Computed values

TiVO4 (space group I-4m2) (started as I-4m2) was studied in SCAN, where its magnetic moment equals 0.2 μB per atom. Within PBE+U, CuCrMnO4 (space group Imma) is found to have a magnetic moment of 0.9 μB per atom.